First-principles data

- extra H atom at an interstitial site near the amorphous Al2O3/amorphous InGa3Zn2O8 interface, 1.4 Å deep in the amorphous InGa3Zn2O8 measured from interface #2, number of bonds: 1 to O for charge +1 e, 2 to Ga for charge -1 e: HISS (remark: one site in one model; a metastable level in HSE06; the same calculation in HSE06 missed its lab check) thermodynamic charge-state transition energy (0/-1) measured from the valence band top of amorphous InGa3Zn2O8 2.70 eV
- beta-gallium oxide in C2/m, Te(O) defect, on O bonded to 3 Ga at 1.91 Å on average, magnetization 1 μB per cell at charge +5 and 0 μB per cell at charge +4: DD-r2SCAN (remark: it has rearranged away from the named sites; one charge is never the lowest (negative U); the same atoms are lower as another defect; an unsure charge correction; such barriers missed their lab check, and real ones can be far lower) nonradiative electron capture barrier in the Marcus approximation, charge state +5 before capture 1.03 eV
- ReBe2 in P63/mmc, single-crystalline, (11-20) top surface, in-plane current with I ⟂ [0001], specularity parameter p = 0 at all surfaces: r2SCAN + a Boltzmann size-effect model (remark: not checked against measurements; its bulk resistivity comes from a calculation that missed its lab check) resistivity at 295 K for a film thickness of 5 nm 27.8 micro-ohm cm, resistivity at 295 K for a film thickness of 10 nm 22.5 micro-ohm cm, resistivity at 295 K for a film thickness of 20 nm 19.8 micro-ohm cm
- a free-standing (100) film of 2 cation layers cut from polar orthorhombic (Pca21) Hf0.5Zr0.5O2, polar axis c, Hf and Zr in alternate planes, with 2 H2O taken up on each face per 26 Å² cell: r2SCAN+rVV10 (remark: not checked against measurements) interlayer relaxation between cation layers 1 and 2 relative to the bulk (numbered from the positive polar surface) 1.9 %
- titanium dichloride in R3m: RPBE//rev-vdW-DF2 (remark: not checked against measurements) enthalpy of formation -1.4 eV atom⁻¹; vs observed: TiCl2 (P-3m1): formation enthalpy -504.6 kJ/mol (298 K)
- OH⁺ formation by elimination of neutral MoF5 from gas-phase MoF5(OH)⁺: ωB97M-V//ωB97X-D3(BJ) (remark: not checked against measurements) dissociation energy D_0 3.87 eV
- gaseous BiH2(iPr): PBE0-D3(BJ) distance from the central Bi to the ligand H atom 1.789 Å, distance from the central Bi to the ligand C atom 2.280 Å, q(Bi) of the central atom, IAO 0.38 e, net Bader charge on the Bi center 0.83 e
- AlN(10-10) with all Al on-top sites singly occupied by NH2 and all N on-top sites by H, band of the antisymmetric Al-N stretch of NH bonded to three Al (mixed with the skeletal bend at NH bonded to three Al; one mode per cell) at the reacting site after the step N-H* + HfCl4 → N-HfCl3* + HCl, 0.9 nm² surface cell: HSE06-D3(BJ) (remark: the product may have lower forms; less sure, as it couples to atoms that were held) harmonic frequency 699 cm⁻¹
- CH3CH(CH3)CH3 on CsCl-type RuSi(110) terminated by both Ru and Si: rev-vdW-DF2 (remark: this method missed its lab check on binding energies) harmonic Gibbs free energy of adsorption at 10 Pa and 200 °C 0.62 eV, harmonic Gibbs free energy of adsorption at 10 Pa and 300 °C 0.84 eV, harmonic Gibbs free energy of adsorption at 10 Pa and 400 °C 1.07 eV
- splitting of Ir(CH2CHCH2)3* into co-products Ir(CH2CHCH2)2* and CH2CHCH2* on the (211) face of iridium: rev-vdW-DF2 dTS(Ir-C), breaking bond 2.38 Å, magnitude of the imaginary frequency at the transition state in the rigid-slab approximation 127 cm⁻¹, Q_ads^TS (Bader, net) -0.26 e, ZPE correction to the forward barrier -0.03 eV
- interstitial N in an W(110)-electroded amorphous SiO2 stack with an areal O excess of 1.8 nm⁻², d = 1.3 Å from the electrode's outermost plane, interface 1, 8.8×10¹³ cm^-2: LAK (remark: one site in one model) change in the electrode's Bader electron count caused by the defect -0.53, nitrogen Bader charge -1.82 e
- clean (111) facet of Cu, reaction [C4H9S]* + RuCp2 → C5H5* + [C4H9S]Ru(C5H5) (RuCp2 = bis(cyclopentadienyl)ruthenium) at a full inhibitor layer of butanethiol (bound by BuSH → C4H9S* + ½ H2; 6.1 per nm²), surface cell area 1.48 nm²: r2SCAN+rVV10 (remark: not checked against measurements; a surface atom is drawn up, over an unknown barrier; an inhibitor lifts off the surface, over an unknown barrier; from a constrained structure, not a true saddle; its electronic state is in doubt) apparent barrier (transition state vs. separated reactants) 5.10 eV, transition-state energy relative to the adsorbed state 5.48 eV
- amorphous TiO2 with 4.1 OH per nm², reaction O-H* + MoCl5 → O-MoCl4* + HCl at a full inhibitor layer of aniline (bound by aniline + OH* → C6H6N* + H2O; 2.7 per nm²), less one molecule per cell,, 1.46 nm² cell, gas at 10 Pa: transition-state theory on HSE06-D3(BJ)//r2SCAN+rVV10 (remark: not checked against measurements; from a constrained structure, not a true saddle; one patch of a glass that a learned potential made; the products lie above the transition state; with estimated vibrations) log10 of the surface reaction rate constant relative to the adsorbed state, k in s⁻¹, T = 400 °C 9.8
- the gas-phase dissociative ionization e⁻ + OCH3 → CH3 + O⁺ + 2 e⁻, parent molecule: methoxy radical: PBE0-D3(BJ)//ωB97X-D3(BJ) (remark: not checked against measurements) thermochemical onset at 0 K 17.75 eV
- gas-phase ligand exchange between SiHCl3 and SiH2I2 to form SiCl3I and SiH3I: PBE0-D3(BJ)//ωB97X-D3(BJ) (remark: not checked against measurements) ΔH_rxn at 298 K 8.7 kJ/mol
- coherent epitaxial Cu film on Pd(100): DFT-PBEsol (remark: the same calculation in r2SCAN+rVV10 missed its lab check on wetting) ΔE per atom for adding monolayer 1 from unstrained bulk metal (< 0 for wetting) -0.16 eV, formation energy per atom of monolayer 2 relative to the unstrained bulk metal 0.00 eV, formation energy per atom of monolayer 3 relative to the unstrained bulk metal 0.02 eV, change in surface free energy from the first ML at 0 K, with the metal chemical potential set to the bulk metal -0.33 J/m², Eb(1 ML) = (E_slab + N E_atom − EML/slab)/N 4.23 eV, ΔE_bury per atom (first ML beneath one substrate layer) -0.08 eV
- OH-terminated amorphous Ta2O5 (4.7 OH nm⁻²), reaction MoCl5 → MoCl4* + Cl* at a full inhibitor layer of aniline (bound by aniline + OH* → C6H6N* + H2O; 3.9 per nm²), less one molecule per cell,, surface cell area 1.27 nm²: optB88-vdW//r2SCAN+rVV10 (remark: not checked against measurements; an unconfirmed saddle; one patch of a glass that a learned potential made; the slab has a lower form) apparent barrier (transition state vs. separated reactants) -0.40 eV
- OH-terminated amorphous HfO2 (6.7 OH nm⁻²), reaction [C6H13S]* + HfCl4 → Cl* + [C6H13S]HfCl3 at a full inhibitor layer of hexanethiol (bound by HexSH + OH* → C6H13S* + H2O; 4.2 per nm²), less one molecule per cell,, surface cell area 1.19 nm²: ωB97M-V//r2SCAN+rVV10 (remark: not checked against measurements; in the adsorbed product the ligand only bridges to the surface; one patch of a glass that a learned potential made) E(adsorbed products) − E(separated reactants) -1.48 eV
- (111) face of TiN with a full O adlayer, one-third H-capped, occupying the positions of the missing next N layer, reacted N2H4 (turned into H5N2 (with H from the slab, with no bond to the surface)), surface concentration Γ = 1.08 nm⁻²: r2SCAN on r2SCAN+rVV10 geometries (remark: an idealized termination; other products may be lower) Φ (with adsorbate) 2.66 eV
- the gas-phase dissociative electron attachment e⁻ + BF(NH2)2 → BF(NH2) + NH2⁻: PBE0-D3(BJ)//ωB97X-D3(BJ) (remark: not checked against measurements) thermochemical onset at 0 K 4.88 eV
- zinc telluride, Cr(Zn) defect: hybrid DFT (HSE06) minimum Cr–Te interatomic distance in charge state +1 2.64 Å, Δr(Cr) from the lattice site, q = +1 0.06 Å, minimum Cr–Te interatomic distance in charge state 0 2.66 Å, Δr(Cr) from the lattice site, q = 0 0.02 Å
- aqueous Si(OH)3-OB(OH)2 + H2O reaction (Si-O cleavage, borosilicate glass cluster model), pure water, 3 explicit water molecules added, via the associative pathway: ωB97M-V/SMD//B3LYP-D4 (remark: this method missed its lab check) maximum Gibbs energy rise from the reactants or any minimum to a later transition state at 25 °C 77.9 kJ/mol, log10 of the pseudo-first-order Eyring rate constant per bond in s⁻¹ at 25 °C in pure water -0.8
- pentatungsten trisilicide in I4/mcm, 0.2 at.% Si-rich: PBEsol + transition-state theory with r2SCAN vibrations (remark: the same calculation in r2SCAN missed its lab check on diffusion in compounds; leaves out a mechanism that could be faster; a lower path may exist) activation energy for net-transport (non-tracer) diffusion of Si in the basal plane at 300 °C 4.30 eV, log10 D of Si (D in cm²/s, net transport, not tracer) at 100 °C, perpendicular to the c axis -62.8, log10 D of Si (D in cm²/s, net transport, not tracer) at 300 °C, perpendicular to the c axis -42.6, log10 D of Si (D in cm²/s, net transport, not tracer) at 400 °C, perpendicular to the c axis -36.9
- A-type lanthanum oxide, V(O)-V(O) pair, charge +1, spin 1/2, on the O site with 6 La at a mean 2.73 Å and the O site with 4 La at a mean 2.39 Å, about Cs symmetry, nucleus: La with 6 O at 2.35 to 2.62 Å, 4.02 Å from the atom with the most spin: PBEsol on HSE06 geometries (remark: hardly checked against measurements for such a metal; the orbital term is left out, and may be large; the isotropic part lacks core polarization) ¹³⁹La isotropic hyperfine coupling constant 152 MHz, anisotropic HF constant b of ¹³⁹La (defined by A∥ = a + 2b) 7.72 MHz
- indium gallium zinc oxide in R3m, Pt(Zn) defect, ordered configuration, +2 charge state, 2 unpaired spins, carrier scattering excluded, defect density 1e20 cm⁻³: PBEsol (partly with r2SCAN force constants) + T-matrix and Boltzmann transport (remark: the same calculation in r2SCAN missed its lab check on dopants that give free carriers; the defect's scattering is probably a little low; leaves out scattering by the defect's spin or reorientation; the real, disordered material conducts heat much less well) avg. phonon-defect relaxation rate 1/τ_def (f = 0.5 THz) 0.28 ns⁻¹, avg. phonon-defect relaxation rate 1/τ_def (f = 1 THz) 19 ns⁻¹, avg. phonon-defect relaxation rate 1/τ_def (f = 1.5 THz) 180 ns⁻¹, avg. phonon-defect relaxation rate 1/τ_def (f = 2 THz) 38 ns⁻¹, avg. phonon-defect relaxation rate 1/τ_def (f = 3 THz) 64 ns⁻¹, avg. phonon-defect relaxation rate 1/τ_def (f = 4 THz) 70 ns⁻¹
- gaseous WOF2⁺, doublet, cation of: difluorooxotungsten: ωB97X-D3(BJ) internuclear separation R(W–O) 1.646 Å, W–F interatomic distance (central atom to ligand) 1.800 Å, θ_F-W-F 127 °, angle F-W-O 111 °
- Hf(HI)(NH)* dissociation into Hf(NH)* and HI* on the Hf/N-terminated HfN(100) surface: r2SCAN+rVV10//rev-vdW-DF2 (remark: the same calculation in rev-vdW-DF2 missed its lab check; the program warned about an electronic state; freeing the products takes more than this barrier; a reactant or product has no intact minimum; further bonds break past the saddle) intrinsic activation energy of the surface step, from the adsorbed reactant 0.59 eV
- amorphous MgSiO3, reaction Si-O + NH3 → Si-NH2 + H-O of one molecule with one Si-O bond, lowest found in a search over such bonds: rev-vdW-DF2 on r2SCAN+rVV10 geometries (remark: the same calculation in r2SCAN+rVV10 missed its lab check on reaction energies; a learned potential made the glass; the search is unsure in glasses with a metal; the attacked bond doesn't fully break) ΔE_rxn (vs. free molecule + empty glass, negative = favourable) 0.02 eV
- InAs (F-43m) with Se on 6.25% of the As sites (1.1×10²¹ cm⁻³), periodic array of neutral dopants, at the undoped r2SCAN+rVV10 lattice, no spin-orbit coupling: DFT (r2SCAN) (remark: not checked against measurements) electron–dopant scattering potential (rms matrix element × cell volume) for states 1.03 Å⁻¹ apart and 1.19 eV from the band edge 39 eV Å³
- Zn/Ta co-substituted wurtzite AlN with cation-site fractions of 25% Zn and 12.5% Ta, no applied stress, one SQS realization with cell contents Al30Zn12Ta6N48: hybrid DFT (HSE06) (remark: the same calculation in r2SCAN+rVV10 missed its lab check) ε∞,⊥ 4.91, ε∞ parallel to c 5.22
- bare Co(0001), ordered monolayer of the phosphonic acid C8H19O3P (R-PO(OH)2 → RPO3* + H2, R = octyl), 3.81 molecules per nm², 1 per cell: optB88-vdW on rev-vdW-DF2 geometries (remark: not checked against measurements; noisy by about 0.05 eV) φ (uncoated substrate) 5.23 eV
- gas-phase reaction GaH2(tBu) → GaH2 + tBu: CCSD(T)//PBE0-D3(BJ) (remark: not checked against measurements) bond dissociation enthalpy at 298 K 276.5 kJ/mol